Computed values

PET-OMat-S (machine-learned potential) run on Pb3CGe2 (space group I-4m2) finished: lowest zone-center optical phonon frequency (negative if imaginary) = 30.12 cm⁻¹
PET-OMat-S (machine-learned potential) run on tetragonal ordered Ta0.5Nb0.5Co3 (space group P4/mmm) finished: lowest zone-center optical phonon frequency (negative if imaginary) = 130.2 cm⁻¹
Tersoff (force field) run on hexagonal ordered Si0.5Ge0.5 (space group P-6m2), +1.6% uniaxial strain along [11-20] finished: lowest zone-center optical phonon frequency (negative if imaginary) = 83.13 cm⁻¹
PET-MAD-S 1.6 (machine-learned potential) run on orthorhombic ordered Ge0.5Si0.5O2 (space group Cmmm), +3% uniaxial strain along [010] finished: lowest zone-center optical phonon frequency (negative if imaginary) = 198.6 cm⁻¹
GGA-PBEsol run on rhombohedral ordered Cd0.5Zn0.5S (space group R3m), -1.5% biaxial strain in the (10-10) plane, other dimensions held finished: lowest zone-center optical phonon frequency (negative if imaginary) = 46.40 cm⁻¹
GGA-PBEsol run on tetragonal MgZn2O3 (space group I-4m2) finished: lowest zone-center optical phonon frequency (negative if imaginary) = 113.0 cm⁻¹, one-third of the trace of the high-frequency dielectric tensor = 4.221, isotropically averaged refractive index n(λ → ∞) = 2.055
GGA-PBE run on ZrTaC2 (space group P4/mmm) finished: lowest zone-center optical phonon frequency (negative if imaginary) = 190.6 cm⁻¹
PBE+D3(BJ) run on trigonal ordered ZrS0.5Se1.5 (space group P3m1) finished: lowest zone-center optical phonon frequency (negative if imaginary) = 29.82 cm⁻¹
PET-MAD-S 1.6 (machine-learned potential) run on rhombohedral Pb3Sn2S2Se3 (space group R-3m) finished: lowest zone-center optical phonon frequency (negative if imaginary) = 11.01 cm⁻¹
MACE-MPA-0+D3(BJ) (machine-learned potential) run on tetragonal LiAgO (space group I4/mmm) finished: lowest zone-center optical phonon frequency (negative if imaginary) = 71.06 cm⁻¹
GGA-PBE run on orthorhombic AlSb (aluminum antimonide) (space group Cmcm), +1.5% uniaxial strain along [010] finished: lowest zone-center optical phonon frequency (negative if imaginary) = 66.18 cm⁻¹
GGA-PBEsol run on monoclinic MgCd2ZnS4 (space group Pm), +2.4% biaxial strain in the (001) plane, other dimensions held finished: lowest zone-center optical phonon frequency (negative if imaginary) = 48.40 cm⁻¹, one-third of the trace of the high-frequency dielectric tensor = 5.608, isotropically averaged refractive index n(λ → ∞) = 2.368
PBE+D3(BJ) run on rocksalt lanthanum arsenide, -2.4% biaxial strain in the (001) plane finished: lowest zone-center optical phonon frequency (negative if imaginary) = 120.4 cm⁻¹
GGA-PBEsol run on NiZnGa2 (space group P-3m1) finished: lowest zone-center optical phonon frequency (negative if imaginary) = 123.4 cm⁻¹
r2SCAN meta-GGA run on AgCuAl (space group P3m1) finished: lowest zone-center optical phonon frequency (negative if imaginary) = 79.18 cm⁻¹
PET-MAD-S 1.6 (machine-learned potential) run on orthorhombic Nb2F (space group Fmmm) finished: lowest zone-center optical phonon frequency (negative if imaginary) = 138.9 cm⁻¹
GGA-PBEsol run on cubic In2O (indium suboxide) (space group Pn-3m) finished: lowest zone-center optical phonon frequency (negative if imaginary) = -86.79 cm⁻¹
MACE-MPA-0 (machine-learned potential) run on monoclinic ordered Mg0.75Hg0.25O (space group Cm) finished: lowest zone-center optical phonon frequency (negative if imaginary) = 30.90 cm⁻¹
r2SCAN meta-GGA run on monoclinic La2ScYO6 (space group P2_1/c) finished: lowest zone-center optical phonon frequency (negative if imaginary) = 86.81 cm⁻¹
MACE-MPA-0 (machine-learned potential) run on tetragonal Na2Ga (space group I4/mcm) finished: lowest zone-center optical phonon frequency (negative if imaginary) = 68.20 cm⁻¹
GGA-PBE run on orthorhombic AlGa2PAs2 (space group Imm2) finished: lowest zone-center optical phonon frequency (negative if imaginary) = 77.16 cm⁻¹
MACE-MPA-0 (machine-learned potential) run on rhombohedral TaZrSi2 (space group R-3m), +2% biaxial strain in the (0001) plane finished: lowest zone-center optical phonon frequency (negative if imaginary) = 133.3 cm⁻¹
PET-OMat-S (machine-learned potential) run on monoclinic ordered Sn0.25Ge0.375Si0.375 (space group Pm) finished: lowest zone-center optical phonon frequency (negative if imaginary) = 31.70 cm⁻¹
MACE-MPA-0 (machine-learned potential) run on trigonal Ag2HgTiO4 (space group P-3m1) finished: lowest zone-center optical phonon frequency (negative if imaginary) = 15.19 cm⁻¹